Calculated properties

- atomic Ta adsorbed on Al-terminated Al3Ta(110) precovered with 6.5 Al per nm², 1.4 nm² cell: optB88-vdW//rev-vdW-DF2 (remark: the same calculation in rev-vdW-DF2 missed its lab check on clean surfaces; an adsorbed state may be short-lived) formation energy with solid elemental Ta as reference 1.58 eV, ΔE_ads relative to the clean surface (positive = weaker adsorption) -0.56 eV
- COOH* on Cl-precovered Ir(111), 7.8 Cl nm⁻², in-plane cell area 1.03 nm²: optB88-vdW//rev-vdW-DF2 (remark: the same calculation in rev-vdW-DF2 missed its lab check on clean surfaces; the layer rearranges into a higher form than its reference, and a lower one may exist; the search may have missed a lower arrangement of the layer) formation energy relative to H2O(g), CH4(g) and H2(g) 1.45 eV, ΔE_ads relative to the clean surface (positive = weaker adsorption) 0.47 eV
- [CH3][N]1[Si]2[N]([CH3])[C]12[CH3] adsorbed on Ni/Si-terminated NiSi(010) (axes b < a < c): RPBE//rev-vdW-DF2 (remark: the same calculation in rev-vdW-DF2 missed its lab check) formation energy with CH4(g), NH3(g), SiH4(g) and H2(g) as reference species 4.38 eV
- Co/Si-terminated CoSi2(110) with adsorbed SiClCH3: RPBE//rev-vdW-DF2 (remark: the same calculation in rev-vdW-DF2 missed its lab check) formation energy with CH4(g), SiH4(g), HCl(g) and H2(g) as reference species -0.60 eV